First-principles data

monoclinic Sr6Ag3Ge5 (space group Cm) | DFT-r2SCAN | minimum Ge–Ge interatomic distance 2.59 Å | closest Ag–Ge contact distance 2.72 Å | closest Sr–Ag contact distance 3.22 Å | closest Sr–Ge contact distance 3.25 Å
Na4MgF6 (space group R-3c) | DFT-r2SCAN | closest Mg–F contact distance 1.96 Å | closest Na–F contact distance 2.26 Å
cubic InCr2Te4 (space group Fd-3m) | r2SCAN+rVV10 | closest Cr–Te contact distance 2.78 Å | closest In–Te contact distance 2.83 Å
tetragonal FeRhAu2 (space group P4mm) | DFT-r2SCAN | closest Fe–Rh contact distance 2.52 Å | closest Fe–Au contact distance 2.74 Å | closest Rh–Au contact distance 2.86 Å